Simulation summary

compound  symmetry  system  theory  remark  result  expt.
rhombohedral NaNbO3  #161  (11-20) face, 8.2 Å thick film  PET-OMat-S (machine-learned potential)  -  E_surf 0.82 J/m^2  -
CoFe  -  thin film exposing the (110) face, ca. 8 Å thick, outermost iron exchanged for platinum  r²SCAN  -  calculated energy gap 0.00 eV  -
2H-MoTe2  P63/mmc  neutral Mo-on-Te antisite, under +1% of biaxial strain in the (0001) plane, 24-atom cell  LDA  -  net spin magnetization integrated over the cell 0.000 Bohr magnetons; maximum atom-resolved spin moment 0.000 Bohr magnetons  -
A15 Mo3Si  Pm-3n  Zn substituting for Si, 1 in 8  GGA-PBE  -  substitution energy E_sub 1.09 eV  -
Sb2SSeI2  Pmn21  neutral H interstitial, 24-atom cell, from the pure elements  LDA  doubtful: it includes the strain energy of another functional's geometry  formation energy 0.83 eV  -
tetragonal Hf2Nb2C2PN  #139  -  GGA-PBEsol  -  polycrystalline transverse sound velocity 3.853 km/s; θD from the mean sound velocity 545.6 K  -
tetragonal HfZrN2  #129  -  rSCAN  -  density of states within about 0.4 eV of the Fermi energy 0.295 states/eV per atom  -
monoclinic Mo3Ag2  #12  (100) face, 20.4 Å thick film  LDA  doubtful: it includes the strain energy of another functional's geometry  E_surf 2.74 J/m^2  -
tetragonal MoGeSi  #107  -  MACE-MPA-0 (machine-learned potential)  -  modulus of rigidity (Hill average) 143.7 GPa; VRH Young's modulus 344.2 GPa; second-order elastic constant C11 381.8 GPa; second-order elastic constant C12 116.4 GPa; second-order elastic constant C13 84.61 GPa; second-order elastic constant C33 372.0 GPa  -
Cs5Sr2BiSb2  I4mm  (100) surface, 12.0 Å film  PET-OMAD-S (machine-learned potential)  -  E_surf 0.24 J/m^2  -
cubic TiPtSi  #216  neutral titanium antisite on the platinum site (Ti_Pt), supercell of 24 atoms  GGA-PBE  -  maximum atom-resolved spin moment 0.918 Bohr magnetons  -
wurtzite AlP  P63mc  Sn substituting for Al, 25% Sn  GGA-PBE  -  calculated largest eigenvalue gap in the neighborhood of the Fermi level 0.879 eV; calculated HOMO-LUMO gap 0.000 eV  undoped AlP (F-43m): band gap 2.45 eV (300 K)
trigonal HfNbAlC  #164  (10-10) face, 11.1 Å thick film  GGA-PBE  -  workfunction 3.90 eV  -
CdHgSTe  Pmm2  -  GGA-PBEsol  -  formation energy from the elements -0.29 eV/atom  -
LiCl  Immm  Zn substituting for Li, under +1.5% of biaxial strain in the (110) plane, 1 in 27  GGA-PBEsol  -  net spin magnetization integrated over the cell 1 Bohr magnetons; maximum atom-resolved spin moment 0.371 Bohr magnetons  -
orthorhombic ZrSnS4  #74  (110) face, 5.1 Å thick film  MACE-MPA-0+D3(BJ) (machine-learned potential)  -  E_surf 0.59 J/m^2  -